| Formula | Space group | Case | Functional | Result |
|---|---|---|---|---|
| Ag2NiAu9 | C2/m | - | MACE-MPA-0 (machine-learned potential) | VRH shear modulus G 24.92 GPa; aggregate Young's modulus Y (VRH) 70.15 GPa; ν_H 0.407; polycrystalline longitudinal sound velocity 3.135 km/s; polycrystalline transverse sound velocity 1.239 km/s; θ_D from the mean sound velocity 161.2 K |
| Zn₂Au₃Cu₃Ba₈ | Fmm2 | Fmm2-ordered, unlike-pair fraction 100% | r2SCAN | DOS within ~0.4 eV of E_F 0.750 states/eV per atom |